First-principles data

Cu5Ge (Cmmm), neutral Ge-on-Cu antisite (site 1 of 3), 36-atom cell by r2SCAN -> average DOS within approximately ±0.4 eV of the Fermi level 0.279 states/eV per atom
RuRh3Al8 intermetallic (Immm, orthorhombic) by BEEF-vdW -> enthalpy of formation -0.7 eV per atom